Calculated properties

* MgNb2S4 in Pnnm, no. 58, (001) slab, 8.4 Å film: r²SCAN+rVV10 ionization energy 4.37 eV
* C5NbTa4 in I4/m, no. 87, (001) slab, 6.7 Å film: DFT-r2SCAN specific surface energy 1.64 J/m²
* AlAu in P6_3/mcm, no. 193, (0001) slab, 4.8 Å film: HSEsol (remark: doubtful) work function Φ 4.61 eV
* MoSiTa in P-62m, no. 189: DFT-PBEsol computed energy gap 0.00 eV
* CuH2O6Se2 in P2_1/c, no. 14, point defect Al_{Cu}, 1 in 4: rMS-RPBEl (remark: not the ground state) total spin moment per cell 2 Bohr magnetons, maximum spin magnetic moment on a single atom 0.518 Bohr magnetons
* Cu4Pt3 in I4/mmm, no. 139, (100) slab, 4.1 Å film: DFT-r2SCAN ⟨d_NN⟩ 2.482 Å, slab thickness between the outermost nuclei 3.638 Å, smallest interatomic separation 2.347 Å
* Ti2V2CN3 in R-3m, B substituting for N (next to 6 V), 1 in 12: MS-B86bl density of states within about 0.4 eV of the Fermi energy 0.480 states/eV per atom
* Ga5AlPAs5 in Cm, neutral As vacancy (site 4 of 5), 36-atom cell, from the pure elements: GAM (remark: doubtful: it includes the strain energy of another functional's geometry) energy of formation 2.62 eV